Computed values

Calculations on CuIn2PS2 in I-4m2 with GW (G0W0@HSE06) yield a Z(VBM) of 0.74 and a quasiparticle residue at the bottom of the conduction band of 0.80.